Simulation summary

| compound | symmetry | system | theory | remark | result |
|---|---|---|---|---|---|
| Co$_2$NZr$_8$ | C2/m | +2.4% [010] uniaxial strain | DFT (r2SCAN) | doubtful: the average over energy may be far from the value at the Fermi level itself, and can even change the other way | electronic density of states near the Fermi level (within about 0.4 eV) 0.899 states/eV per atom |
| Ti2AlN | P63/mmc | +0.8% uniaxial strain along [0001] | DFT (r2SCAN) | - | electronic density of states near the Fermi level (within about 0.2 eV) 0.456 states/eV per atom; E$_{strain}$ 0.695 meV/atom; σ$_{uniaxial}$ (tensile > 0) 2.122 GPa |
| Ag$_2$CaGeSSe$_3$ | P1 | - | DFT (r2SCAN) | doubtful: it includes the strain energy of another functional's geometry | formation energy from the elements -0.74 eV/atom |
| Al$_2$LaPt | Cmcm | - | SevenNet-0 (machine-learned potential) | - | polycrystalline shear modulus in the Voigt-Reuss-Hill approximation 13.79 GPa; Young's modulus (Voigt–Reuss–Hill average) 38.77 GPa; Hill-averaged Poisson ratio 0.406; polycrystalline P-wave velocity 3.425 km/s; transverse sound velocity v$_t$ of the polycrystalline aggregate 1.364 km/s; Debye temperature from elastic constants 164.9 K |